Computed values

With PBEsol, we obtain for cubic Zn7W (space group No. 225) a lowest zone-center optical phonon frequency (negative if imaginary) of 52.36 cm⁻¹, a λep of 0.235 and an electron mean free path at 300 K of 12.65 nm.